Calculated properties

* 4H-silicon carbide, complex formed by vanadium at the silicon position and chlorine at the carbon position, 4H polytype, charge +1, spin 3/2, on the quasi-cubic site of C and the quasi-cubic site of Si, about Cs symmetry, nucleus: Si with 4 C at 1.88 to 1.90 Å, 5.62 Å from the atom with the most spin: DD-PBE0 on HSE06 geometries (remark: the isotropic part lacks core polarization) isotropic ²⁹Si hyperfine parameter A_iso -29.4 MHz, silicon-29 dipolar hyperfine coupling constant (A∥ − A_iso)/2 -0.63 MHz
* β-silicon nitride, Re_Si, charge +1, spin 1, about Cs symmetry, nucleus: Si with 4 N at 1.71 to 1.76 Å, 2.93 Å from the atom with the most spin: DD-PBE0 on HSE06 geometries (remark: the isotropic part lacks core polarization) isotropic ²⁹Si hyperfine parameter A_iso -21.2 MHz, silicon-29 dipolar hyperfine coupling constant (A∥ − A_iso)/2 -1.36 MHz
* diamond cubic silicon, Pt_Si–Ga_Si pair, charge 0, spin 1/2, about Cs symmetry, nucleus: Si with 3 Si at 2.34 to 2.36 Å and 1 Ga at 2.39 Å, 4.01 Å from the atom with the most spin: DD-PBE0 on HSE06 geometries (remark: the isotropic part lacks core polarization) isotropic ²⁹Si hyperfine parameter A_iso -26.9 MHz, silicon-29 dipolar hyperfine coupling constant (A∥ − A_iso)/2 -5.71 MHz
* HfSiO4 (I41/amd), P on Si's site next to P on Si's site, charge -1, spin 1/2, about C1 symmetry, nucleus: Si with 4 O at 1.61 to 1.63 Å, 5.48 Å from the atom with the most spin: HSE (remark: this charge is never the stable one; the isotropic part lacks core polarization) isotropic ²⁹Si hyperfine parameter A_iso -2.23 MHz, silicon-29 dipolar hyperfine coupling constant (A∥ − A_iso)/2 -0.22 MHz